Calculated properties

When Hg₃AsF₆ (P3̄1m, no. 162) is calculated with r2SCAN+rVV10, the formation energy is -1.73 eV/atom.
We ran HSE06 on MgZn₇Se₈ (F4̄3m, no. 216) and found that its theoretical band gap is 2.42 eV.
We ran r2SCAN on MgAg3Sn (Cmcm) and found that its root-mean-square Fermi velocity is 10.03 10⁵ m/s, its plasma frequency along a is 5.67 eV, its plasma frequency along b is 6.28 eV and its plasma frequency along c is 6.30 eV.
When Y2Ni3In5 (Cmc21) is calculated with r2SCAN, the magnetic moment is 0.00 μB/atom.
We ran r2SCAN on YSc(BO₃)₂ (R3̄, no. 148) and found that its static dielectric constant is 12.8.
When ZrSiO4 (I41/amd) is calculated with HSE06, the electronic permittivity is 3.68, the lowest optical vibration at Γ is 146 cm⁻¹ and the highest vibration at Γ, with the longitudinal shift is 1111 cm⁻¹. Experimentally, it has an electronic permittivity of 3.84 (zircon, above 10^12 Hz).
We ran r2SCAN on Tb₂Fe₃Al (R3̄m, no. 166) (remark: 4f moments left out) and found that its magnetic moment is 0.00 μB/atom.
When Pb₂CoWO₆ (C2/m, no. 12) is calculated with r2SCAN+U, the formation energy is -1.71 eV/atom.